Calculated properties

compound; symmetry; system; theory; remark; result
CH3 on Cu(111); -; -; RPBE//rev-vdW-DF2; the same calculation in rev-vdW-DF2 missed its lab check; "surface binding energy of the adsorbate, Eb (negative if bound) -1.05 eV; formation energy ΔEf with respect to gaseous CH4 and H2 1.32 eV"
one excess Ga atom in hydrogenated a-SiN at 20 at.% H; -; Fermi level at mid-gap; HSE06 on r²SCAN geometries; "not checked against measurements; the glass is a bond-switching model; the guest binds to a flaw of the glass in some cells"; most stable charge state 1 e
amorphous InGaZnO4 of low density (5.53 g/cm³); -; "In atom (with a share of the trapped electrons; neighbours O at 2.14, 2.20, 2.20 and 2.47 Å; nearest metal Ga at 2.60 Å; 1.71 Å from the defect) at an O vacancy (charge 0; the missing O was bonded to 1 In and 2 Ga; nearest metals Ga at 1.5 Å, In at 1.7 Å, Ga at 2.5 Å, Zn at 3.3 Å and In at 3.4 Å)"; DFT (r2SCAN); a learned potential made the glass; defect-induced increase in the s-electron population of the atom's sphere 0.11
the reaction CH3OH* → CH2OH* + H* on Mo/N-terminated β-Mo2N(001); -; -; optB88-vdW//rev-vdW-DF2; the same calculation in rev-vdW-DF2 missed its lab check; "energy barrier for the surface reaction from the adsorbed initial state 0.89 eV; transition-state energy referenced to the vapor-phase reactant -0.14 eV"
β-gallium(III) oxide; C2/m, no. 12; diffusion of gallium-site zirconium via gallium vacancies, path: the lowest for long-range travel along one line, charge -2; DFT (r2SCAN); "depends on the cell's size; a rival form or path lies close; not checked against measurements"; "ΔP_min, lowest principal value of the transition-state elastic dipole tensor less the orientational average of the ground-state one (P > 0 for expansion) -7.1 eV; middle principal value of the elastic dipole difference between the transition state and the orientational average of the ground state, positive for expansion -1.6 eV; max. principal value of the migration dipole tensor, transition state minus orientational average of the ground state (> 0 for expansion) 16.5 eV"
amorphous ternary oxide containing indium and zinc in a mole ratio of 1 to 1; -; In atom (bonded to 6 O at 2.08 to 2.30 Å), defect-free, quenched sample 3; r²SCAN with semicore states; "such values missed their lab check, which had only other elements; a learned potential made the glass"; C_Q(¹¹⁵In) -203 MHz
gaseous (SiMeCl2)2; -; name: 1,1,2,2-tetrachloro-1,2-dimethyldisilane; B2GP-PLYP-D3(BJ)//ωB97X-D3(BJ); not checked against measurements; anion vertical electron detachment energy (VEDE) 1.95 eV
F-43m GaAs containing 6.9×10²⁰ cm⁻³ of Be_Ga defects (3.12% of Ga sites); -; periodic array of neutral dopants, at the undoped r2SCAN lattice, no spin-orbit coupling; LAK on r²SCAN geometries; not checked against measurements; "EV − EF 0.218 eV; E_CBM − EF 1.646 eV"
interstitial H in amorphous In-Ga-Zn oxide (In:Ga:Zn = 4:2:3); -; mean over sites; HSE06 (relaxed in HSE06); "a learned potential made the glass; not checked against measurements; the RPA puts such levels lower in energy"; conduction band minimum minus the (+1/-1) transition level (hydride centers only at charge -1) -0.99 eV
cleavage of the Al–Sb bond by HF in water for the Al(OH)2(H2O)-SbH2 cluster model of AlSb; -; 3 further explicit waters, etchant at 1 mol/L, a path on which the metal first binds the new group; LC-ωPBE-D3(BJ)/SMD//B3LYP-D4; "this method missed its lab check; the metal has fewer neighbors than in many solids, so may react far more easily than its film; the metal may hold too few waters; ωB97M-V's barriers on metals are below measured ones"; "Gibbs energy of activation at 25 °C taken as the largest increase from the reactants or any preceding minimum 35.2 kJ/mol; log10 of the reaction rate per bond in 1/s from the Eyring equation at 25 °C with 1 M etchant 6.6"
substrate-free HfO2 film 6 cation layers thick, cut parallel to the (001) plane of the antipolar Pbca crystal; -; indexed on a 10.0 × 5.2 × 5.0 Å cell, at -1.5% biaxial strain, bare; r²SCAN on r²SCAN+rVV10 geometries; not checked against measurements; "specific surface energy (mean of both faces, relative to the equally strained crystal) 2.0 J/m²; E_rel (ref. bulk m-phase, P21/c, at zero strain) 592.7 meV per cation; E_bulk(parent crystal, same strain) − E_bulk(monoclinic P21/c, unstrained) 75.6 meV per cation; vacuum-level difference ΔE_vac between the two sides (absolute value) 0.00 eV"
first transition state in the aqueous cleavage of the Si-Ge bond of Si(OSiH3)(GeH3)2-GeH3 (a cluster model of SiGe under its native oxide) by OH⁻; -; "3 further explicit waters, etchant at 1 mol/L, associative path; at this point: Si-O forms and H transfer"; ωB97M-V/SMD//B3LYP-D4; -; "Wiberg index of the scissile Si–Ge bond to the leaving group 0.96; central Si atomic charge (IAO) 0.62 e; IAO atomic charge on the departing Ge atom 0.24 e; Wiberg bond order of the Si–O bond being formed 0.10"